Calculated properties

formula  symmetry  theory  electrical resistivity of a square nanowire 8 nm wide at 300 K (r2SCAN) [μΩ-cm]
Ir6Sn5Bi  P-62m, No. 189  r2SCAN meta-GGA  25.9
CaMgAg4  F-43m, No. 216  r2SCAN meta-GGA  26.4
Hf2CuGa5  P4/mmm, No. 123  r2SCAN meta-GGA  29.3
LaSi2  P6/mmm, No. 191  r2SCAN meta-GGA  33.0
Li2PdAs  F-43m, No. 216  r2SCAN meta-GGA  39.1
ErNiZnSi2  I-4m2, No. 119  r2SCAN meta-GGA  36.4
PdGaO2  P6_3/mmc, No. 194  r2SCAN meta-GGA  12.9
SrCa2Al2Ge2  Immm, No. 71  r2SCAN meta-GGA  45.6
Ti5HgB8  P-6m2, No. 187  r2SCAN meta-GGA  18.9
HfTiSi  P-62m, No. 189  r2SCAN meta-GGA  21.4
ThBeB3  P4/mbm, No. 127  r2SCAN meta-GGA  40.1
LiBe  Fd-3m  r2SCAN meta-GGA  15.4